AuHgCuLa in C2/m, 2/2 SL by r2SCAN => average bond length from Au to its 10 closest atoms 2.988 angstrom, average bond length from Hg to its 10 closest atoms 3.089 angstrom